At the DFT (r2SCAN) level, the (10-10) surface of La3CuSiS7 (space group P63) (ending in S over S and La) shows an outer atoms move out from slab middle (S) of -0.05 Å. According to DFT (r2SCAN), the (100) face of Ti2Ta2C3 (space group No. 12) (a half-occupied layer of C termination above Ta) has an outer atoms move out from slab middle (C) of -0.16 Å.